compound  symmetry  case  method  remark  result
tetragonal Al₃Ti intermetallic  I4/mmm, No. 139  antisite mixing between the sublattices, D022 structure, long-range order parameter 0.75, where 1 is ordered and 0 random, begun with parallel moments, atoms at rest, averaged over directions, two spin channels in parallel  r²SCAN + Kubo-Greenwood on PBEsol geometries  not checked against measurements; spin mixing could raise it; this functional tends to overestimate metals' moments; relaxed without spin  residual resistivity 159 μΩ cm
adsorbed SiHCl₃ on clean AlN(101̄0)  -  coverage 1.08 per nm², reacted: split into SiHCl2 (on Al and N) and Cl (on Al), 1 Si-Cl bond opened  ωB97M-V//r²SCAN+rVV10  not checked against measurements; other products may be lower  reactive adsorption energy from the gas (negative if exothermic) -3.91 eV
O vacancy near the SiO₂/4H-SiC(112̄0) interface  -  5.0 Å into the amorphous SiO2 from interface 1, total charge 0, reaction: Si-Si + H2 → Si-H + H-Si  RPBE + transition-state theory with a kT/h prefactor  one path at one site in one model; not checked against measurements  log10 of the zero-point-corrected forward rate per second (at 125 °C) -14.0; log10 of the zero-point-corrected forward rate per second (at 400 °C) -2.8; log10 of the zero-point-corrected reverse rate per second (at 125 °C) -18.0; log10 of the zero-point-corrected reverse rate per second (at 400 °C) -5.2
bare CoSi2(111), ending in a Si-Co-Si trilayer  -  ordered monolayer of the amine C10H6F17N (R-NH2 → RNH2*, R = 1H,1H,2H,2H-perfluorodecyl), 2.34 molecules per nm², 2 per cell  rev-vdW-DF2  this kind of calculation missed its lab check  monolayer thickness (from the uncoated surface's top atom to the molecules', not counting H) 10.6 Å
anatase TiO₂  -  fluorine–yttrium defect pair (F(O)–Y(Ti)), charge +1, spin 1/2, about C2v symmetry, nucleus: O with 2 Ti at 2.13 to 2.14 Å and 1 Y at 2.33 Å, with the most spin  DD-PBE0 on HSE06 geometries  a lower, rearranged state exists  isotropic ¹⁷O hyperfine coupling a -41.5 MHz; axial ¹⁷O hyperfine coupling b (A∥ = a + 2b) -126 MHz; quadrupole coupling eQVzz/h of ¹⁷O -14.1 MHz; net spin on the atom (in its Voronoi cell) 0.863 electrons
the gas-phase protolysis WH2Br3 + H2 → WH3Br2 + HBr  -  -  r²SCAN-D4//ωB97X-D3(BJ)  the same calculation in ωB97M-V missed its lab check on activation energies; the saddle lies below the separated products; strong spin-orbit coupling is left out  activation enthalpy at 298 K (from separated reactants, doublet path) 102.3 kJ/mol
hydroxylated β-Ga2O3(010), with 5.8 terminal OH and 5.8 bridging OH per nm²  -  reaction OH* + AcOH → OAc* + H2O (surface group's replacement), 1.37 nm² cell  r²SCAN+rVV10  -  Bader charge of the reacting Ga atom at the transition state 2.05 e; Bader charge of the reacting H atom at the transition state 0.65 e
α-cristobalite SiO2(101) with 4.9 single silanols per nm²  -  surface O atom (bonded to H and Si, and to V of the adsorbate; donating an H bond to O; 0.1 Å below the adsorbate-free surface's top heavy atom) beside the adsorbed product of the step O-H* + VCl4 → O-VCl3* + HCl, coverage 0.61 per nm²  r²SCAN+rVV10  the product may have lower forms  bond length O-H 0.97 Å; bond length O-Si 1.66 Å; bond length O-V (to the adsorbate) 2.26 Å; hydrogen-bond length from H to its acceptor (donated to O) 2.24 Å
hafnium zirconium oxide HfZrO₄  Pc, No. 7  tantalum–hydrogen defect pair (Ta(Hf)–Hᵢ), polar orthorhombic phase, Hf and Zr in alternate (001) planes, charge -2, atom: O with 2 Zr at 2.16 to 2.29 Å, 1 Hf at 2.23 Å and 1 Ta at 2.27 Å, 2.3 Å from the defect  r2SCAN  -  Bader charge of O (ground state) -1.33 e; change in the Bader charge of O (from the perfect crystal) 0.01 e
hydroxylated m-HfO₂(1̄11) surface with terminal OH, bridging OH and H₂O coverages of 2.3, 2.3 and 2.3 nm⁻²  -  Cl atom (bonded to Hf of the surface; accepting an H bond from O; Cl-surface Hf 2.56 Å) of reacted Si2Cl6 (split into Cl4Si2 (on O) and 2 × Cl (on Hf)), coverage 0.76 per nm²  r²SCAN on r²SCAN+rVV10 geometries  other products may be lower  Bader charge of Cl (ground state) -0.73 e; Bader charge of Cl (with the core hole, counting its charge) 0.03 e; adsorbate's gain of Bader electrons with the core hole (which overstates the charge transfer) 0.19
zincblende InP  F4̄3m, No. 216  cadmium–phosphorus defect pair (Cd(In)–P(In)), charge +1, Cs symmetry, local vibrational mode: the highest of 9 found about its light atoms  RPBE at r²SCAN's lattice  further local modes may be missing  harmonic wavenumber (64-site cell, one k-point) 396 cm-1
orthorhombic magnesium zinc oxide MgZnO₂  Pmc2₁, No. 26  silicon at the oxygen position (Si(O)), an ordered alloy, on the 2a site with 2 Mg + 2 Zn neighbours at a mean 1.98 Å  HSE06  a charge may not be stable; the host's gap may be too narrow  transition level above valence band (+5/+4) 1.21 eV; transition level below conduction band (+5/+4) 2.65 eV
non-crystalline In–Ga–Zn oxide with [In]:[Ga]:[Zn] = 1:2:1  -  12 O atoms (those within 4 Å of the defect) at an O vacancy (charge 0; the missing O was bonded to 1 In and 2 Ga; nearest metals Ga at 1.4 Å, Ga at 1.5 Å, In at 3.3 Å, In at 3.4 Å and Ga at 3.5 Å)  r2SCAN  not checked against measurements; a learned potential made the glass; includes a lasting rearrangement of the glass  mean initial-state O 1s binding-energy shift (relative to the same atoms without the defect) -0.06 eV
4H-SiC  -  boron–magnesium defect pair (B(Si)–Mg(Si)), 4H polytype, charge -1, spin 1, on the quasi-cubic site of Si and the quasi-cubic site of Si, about C1 symmetry, nucleus: Si with 4 C at 1.87 to 1.91 Å, 1.89 Å from the atom with the most spin  DD-PBE0 on HSE06 geometries  the ground state is unsure  net spin on the atom (in its Voronoi cell) 0.012 electrons
hexagonal Ru  P6₃/mmc, No. 194  substitutional-interstitial Ti-O pair (Ti on the Ru site), 96-site supercell, 1.83 Å apart, sharing no host neighbours, O beside 3 Ru  r2SCAN  -  shortest O-Ru distance 1.91 Å
uncovered (111) face of Y₂O₃ in its bixbyite form  -  surface Y atom (bonded to 5 O, and to Cl of the adsorbate; 1.3 Å below the adsorbate-free surface's top heavy atom; one of 2 alike) beside intact adsorbed MoO2Cl2, coverage 0.52 per nm²  r²SCAN ΔSCF on r²SCAN+rVV10 geometries  its lab check passed, but had no case like this; partly dissociated, with a bond stretched by over 18%; at best metastable, as a reacted form is lower; less sure for a transition metal in a compound  core-level Y 3d5/2 binding-energy shift (relative to the substrate's own line) 0.27 eV; initial-state part of the Y 3d5/2 shift (relative to the substrate's own line) 0.28 eV; final-state (screening) part of the Y 3d5/2 shift (relative to the substrate's own line) -0.01 eV
cyclo[C(CHCH3)CH(O)CHCHCH] adsorbed on Rh(100)  -  -  optB88-vdW//rev-vdW-DF2  the same calculation in rev-vdW-DF2 missed its lab check  formation energy (against CH4(g), H2O(g) and H2(g)) 5.56 eV
rhombohedral BaTiO₃  -  interstitial ruthenium atom (Ruᵢ)  r²SCAN with HSE06 band edges  a lower state may be missing; a further charge may be stable  lowest stable charge 0.00 e
F/Si(100)-(2×1) (1 ML, one F per dimer atom)  -  C atom (bonded to 3 H and Al; one of 2 alike) of intact adsorbed AlMe2Cl, coverage 0.85 per nm²  PBEsol ΔSCF on r²SCAN+rVV10 geometries  its lab check passed, but had no case like this; at best metastable, as a reacted form is lower  core-level C 1s binding energy (from the vacuum level of the adsorbate-free surface, calibrated to one measured line) 289.14 eV
H-saturated Si₀.₅Ge₀.₅(100)-(2×1) with one H per dimerized surface atom  -  band of the Hf-Si stretch of Si bonded to three Ge and Hf (mixed with the motion of the slab's own bonds; one mode per cell) at the reacting site after the step Si-H* + HfCl4 → Si-HfCl3* + HCl, 1.2 nm² cell  r²SCAN+rVV10  one random arrangement of the alloy; the product may have lower forms; less sure, as it couples to atoms that were held  harmonic wavenumber 389 cm-1; harmonic wavenumber with D in place of H 389 cm-1
a-Al₂O₃ on a-InGaZn₄O₇  -  Zn atom (bonded to 3 O at 2.00 to 2.05 Å and 1 Zn at 2.78 Å; 1.7 Å from the defect's centre; 1.4 Å into the amorphous InGaZn4O7 from the interface) at an O vacancy (charge 0; 2.2 Å into the amorphous InGaZn4O7 from the interface) in a stack  HSE06 ΔSCF  atoms' shifts narrowly missed their lab check; one small model of the interface  core-level Zn 2p binding-energy shift (relative to the same atom without the defect) 0.17 eV
Ca-doped, O-deficient Pca2_1 Hf₀.₅Zr₀.₅O₂ with Ca on 3.12% of cation sites and O vacancies on 1.56% (charge-compensating) plus 1.56% (uncompensated) of the O sites  -  stress-free, one quasi-random Zr16Hf15CaO62 cell, single domain, axis 1 the long one and 3 along the polarization as counted from fluorite  LDA  not checked against measurements  piezoelectric constant e33 -1.26 C/m²; piezoelectric constant e31 -0.70 C/m²; piezoelectric constant e32 -1.20 C/m²; piezoelectric constant e15 0.03 C/m²; piezoelectric constant e24 0.83 C/m²
β-Si3N4(0001) with 6.0 NH2 and 6.0 NH per nm²  -  C atom (in a molecule with no bond to the surface; bonded to 3 H and N; one of 8 alike) of intact adsorbed Sn(NMe2)4, coverage 0.67 per nm²  r²SCAN on r²SCAN+rVV10 geometries  -  Bader charge of C (ground state) 0.40 e; Bader charge of C (with the core hole, counting its charge) -0.74 e; adsorbate's gain of Bader electrons with the core hole (which overstates the charge transfer) 0.05; range of the initial-state C 1s shifts over the like atoms (highest less lowest) 0.33 eV
W  Im3̄m, No. 229  ordered alloy with bismuth at a site fraction x = 1/16 on the tungsten sublattice, neutral W15Bi cell of symmetry Pm-3m, in tension along [100], other stresses relaxed  PBEsol  -  true tensile stress (at 15% tensile strain) 21.0 GPa; true tensile stress (at 16.2% tensile strain) 20.8 GPa; true tensile stress (at 17.5% tensile strain) 20.0 GPa